## MgS (P63mc), (10-10) face, 6.9 Å film
HSE06@PBE results
ionization energy: 6.9 eV

## B20 NiSi, (001) face, 8.9 Å film
DFT-PBEsol results
nearest-neighbor distance averaged over all atoms: 2.310 Å
slab thickness between the outermost nuclei: 7.633 Å
min. internuclear distance: 2.255 Å